Relaxed structures from a DFT study of Al(Me-amd)(CH3) adsorbed on Al/Cu-terminated η2-CuAl(001) (axes b < c < a)

They can include metastable forms and reference structures, such as a clean host or a free molecule. Learned potentials proposed many of the starting structures, and made any amorphous part.

A slab (Al61C5Cu55H12N2), relaxed in rev-vdW-DF2 with the first 80 atoms held:
135
Lattice="11.861 0 0 -5.7262 10.3872 0 0 0 30" pbc="T T F"
Al 3.222 1.439 6
Cu 5.719 1.651 6.026
Al -0.295 3.516 6
Cu 2.202 3.728 6.026
Al 8.048 5.594 6
Cu -1.315 5.806 6.026
Al 4.531 7.671 6
Cu 7.028 7.883 6.026
Al 1.013 9.749 6
Cu 3.511 9.961 6.026
Al 8.217 1.863 6.053
Al 4.699 3.94 6.053
Al 1.182 6.018 6.053
Al -2.335 8.095 6.053
Al 6.008 10.173 6.053
Cu 1.074 1.818 7.314
Cu 9.417 3.895 7.314
Cu 5.9 5.973 7.314
Cu 2.382 8.05 7.314
Cu -1.135 10.128 7.314
Cu 10.333 1.429 7.399
Cu 6.815 3.507 7.399
Cu 3.298 5.584 7.399
Cu -0.219 7.662 7.399
Cu -3.737 9.739 7.399
Al 5.745 1.694 8.638
Al 2.228 3.772 8.638
Al -1.29 5.849 8.638
Al 7.054 7.926 8.638
Al 3.536 10.004 8.638
Al 2.954 0.985 8.86
Al -0.563 3.063 8.86
Al 7.78 5.14 8.86
Al 4.263 7.217 8.86
Al 0.745 9.295 8.86
Al 0.163 0.276 9.083
Al 8.507 2.353 9.083
Al 4.989 4.431 9.083
Al 1.472 6.508 9.083
Al -2.046 8.586 9.083
Cu 7.436 0.541 10.321
Cu 3.919 2.618 10.321
Cu 0.401 4.696 10.321
Cu -3.116 6.773 10.321
Cu 5.227 8.851 10.321
Cu 4.834 0.152 10.406
Cu 1.317 2.229 10.406
Cu -2.201 4.307 10.406
Cu 6.143 6.384 10.406
Cu 2.625 8.462 10.406
Al 9.552 0.107 11.668
Cu 0.189 0.319 11.694
Al 2.686 0.531 11.72
Al 6.035 2.185 11.668
Cu 8.532 2.397 11.694
Al -0.832 2.608 11.72
Al 2.517 4.262 11.668
Cu 5.015 4.474 11.694
Al 7.512 4.686 11.72
Al -1 6.34 11.668
Cu 1.497 6.551 11.694
Al 3.995 6.763 11.72
Al -4.518 8.417 11.668
Cu -2.02 8.629 11.694
Al 0.477 8.841 11.72
Cu 7.404 0.486 12.982
Cu 3.886 2.564 12.982
Cu 0.369 4.641 12.982
Cu -3.148 6.718 12.982
Cu 5.195 8.796 12.982
Cu 4.802 0.097 13.067
Cu 1.284 2.175 13.067
Cu -2.233 4.252 13.067
Cu 6.111 6.33 13.067
Cu 2.593 8.407 13.067
Al 0.214 0.362 14.305
Al 8.557 2.44 14.305
Al 5.04 4.517 14.305
Al 1.523 6.595 14.305
Al -1.995 8.672 14.305
Al 5.782 1.757 14.531
Al 2.269 3.853 14.535
Al 3.587 10.079 14.535
Al -1.223 5.864 14.554
Al 7.034 7.992 14.554
Al 2.99 1.039 14.749
Al 7.785 5.149 14.702
Al 0.775 9.353 14.749
Al -0.502 3.094 14.763
Al 4.261 7.286 14.763
Cu -2.901 7.138 15.933
Cu 6.727 3.357 16.037
Cu -0.322 7.546 16.029
Cu -3.788 9.594 16.029
Cu 10.236 1.312 16.089
Cu 3.242 5.443 16.088
Cu 7.685 0.977 16.192
Cu 4.18 3.047 16.192
Cu 0.646 5.179 16.245
Cu 5.532 9.298 16.245
Al 0.584 1.017 17.095
Al 8.93 3.129 17.145
Al 5.463 5.176 17.145
Al 1.917 7.235 17.095
Cu 7.861 5.277 17.179
Cu 3.027 1.097 17.25
Al 5.448 1.192 17.262
Cu -0.509 3.301 17.271
Al 1.989 3.383 17.301
Cu 4.445 7.38 17.271
Cu 0.808 9.413 17.25
Al 3.311 9.607 17.301
Al -1.53 5.713 17.508
Al 7.05 7.651 17.507
Al -1.771 9.051 17.466
C -2.351 8.07 19.205
N -1.806 6.617 19.253
N -3.887 7.846 19.253
Al 8.234 5.91 19.478
H 0.204 6.904 19.938
H -4.606 9.746 19.935
H -0.462 5.267 20.138
H 6.143 8.373 20.137
C -0.709 6.339 20.2
C -4.66 8.673 20.198
C -1.873 8.881 20.404
H -0.78 8.999 20.36
H -2.296 9.895 20.36
H 6.644 4.912 21.246
C 7.734 5.059 21.178
H -0.975 6.565 21.243
H -4.334 8.551 21.242
H 8.199 4.065 21.276
H -2.132 8.442 21.383
H 8.045 5.66 22.048

A slab (Al61C5Cu55H12N2), relaxed in rev-vdW-DF2 with the first 80 atoms held:
135
Lattice="11.861 0 0 -5.7262 10.3872 0 0 0 30" pbc="T T F"
Al 3.222 1.439 6
Cu 5.719 1.651 6.026
Al -0.295 3.516 6
Cu 2.202 3.728 6.026
Al 8.048 5.594 6
Cu -1.315 5.806 6.026
Al 4.531 7.671 6
Cu 7.028 7.883 6.026
Al 1.013 9.749 6
Cu 3.511 9.961 6.026
Al 8.217 1.863 6.053
Al 4.699 3.94 6.053
Al 1.182 6.018 6.053
Al -2.335 8.095 6.053
Al 6.008 10.173 6.053
Cu 1.074 1.818 7.314
Cu 9.417 3.895 7.314
Cu 5.9 5.973 7.314
Cu 2.382 8.05 7.314
Cu -1.135 10.128 7.314
Cu 10.333 1.429 7.399
Cu 6.815 3.507 7.399
Cu 3.298 5.584 7.399
Cu -0.219 7.662 7.399
Cu -3.737 9.739 7.399
Al 5.745 1.694 8.638
Al 2.228 3.772 8.638
Al -1.29 5.849 8.638
Al 7.054 7.926 8.638
Al 3.536 10.004 8.638
Al 2.954 0.985 8.86
Al -0.563 3.063 8.86
Al 7.78 5.14 8.86
Al 4.263 7.217 8.86
Al 0.745 9.295 8.86
Al 0.163 0.276 9.083
Al 8.507 2.353 9.083
Al 4.989 4.431 9.083
Al 1.472 6.508 9.083
Al -2.046 8.586 9.083
Cu 7.436 0.541 10.321
Cu 3.919 2.618 10.321
Cu 0.401 4.696 10.321
Cu -3.116 6.773 10.321
Cu 5.227 8.851 10.321
Cu 4.834 0.152 10.406
Cu 1.317 2.229 10.406
Cu -2.201 4.307 10.406
Cu 6.143 6.384 10.406
Cu 2.625 8.462 10.406
Al 9.552 0.107 11.668
Cu 0.189 0.319 11.694
Al 2.686 0.531 11.72
Al 6.035 2.185 11.668
Cu 8.532 2.397 11.694
Al -0.832 2.608 11.72
Al 2.517 4.262 11.668
Cu 5.015 4.474 11.694
Al 7.512 4.686 11.72
Al -1 6.34 11.668
Cu 1.497 6.551 11.694
Al 3.995 6.763 11.72
Al -4.518 8.417 11.668
Cu -2.02 8.629 11.694
Al 0.477 8.841 11.72
Cu 7.404 0.486 12.982
Cu 3.886 2.564 12.982
Cu 0.369 4.641 12.982
Cu -3.148 6.718 12.982
Cu 5.195 8.796 12.982
Cu 4.802 0.097 13.067
Cu 1.284 2.175 13.067
Cu -2.233 4.252 13.067
Cu 6.111 6.33 13.067
Cu 2.593 8.407 13.067
Al 0.214 0.362 14.305
Al 8.557 2.44 14.305
Al 5.04 4.517 14.305
Al 1.523 6.595 14.305
Al -1.995 8.672 14.305
Al 5.788 1.767 14.547
Al 2.274 3.845 14.515
Al 3.565 10.084 14.523
Al -1.262 5.87 14.572
Al 7.062 7.954 14.6
Al -0.511 3.085 14.735
Al 4.241 7.271 14.724
Al 2.985 1.031 14.755
Al 7.817 5.186 14.778
Al 0.77 9.355 14.75
Cu -0.323 7.54 16.037
Cu 10.232 1.311 16.071
Cu 6.754 3.386 16.098
Cu 3.225 5.427 16.07
Cu -2.853 7.18 16.076
Cu 5.449 9.31 16.123
Cu -3.79 9.579 16.088
Cu 7.682 0.994 16.184
Cu 4.197 3.048 16.193
Cu 0.642 5.142 16.166
Al 1.893 7.246 17.046
Al 0.573 0.992 17.096
Al 5.476 5.223 17.1
Al 8.96 3.13 17.154
Cu -0.48 3.25 17.235
Cu 4.328 7.385 17.213
Cu 3.042 1.095 17.256
Al 5.472 1.226 17.288
Al 1.993 3.359 17.251
Cu 7.955 5.343 17.325
Cu 0.818 9.438 17.253
Al 3.298 9.635 17.312
Al -1.696 9.1 17.418
Al 6.757 7.747 17.5
Al -1.416 5.605 17.59
N -0.699 6.342 19.349
Al -3.525 6.878 19.251
N -2.007 8.265 19.342
H 0.162 4.47 19.697
H 1.338 5.796 19.745
C -0.906 7.554 19.822
H -3.413 9.748 19.815
C 0.306 5.509 20.02
H -1.744 10.252 20.149
C -2.443 9.402 20.2
H 1 7.772 20.792
H 0.006 9.245 20.778
C -0.024 8.154 20.874
H 0.198 5.562 21.114
C 8.194 6.214 21.114
H 7.306 5.569 21.206
H -2.568 9.088 21.247
H -2.792 5.604 21.398
H -3.772 7.024 21.855
H -0.399 7.912 21.884
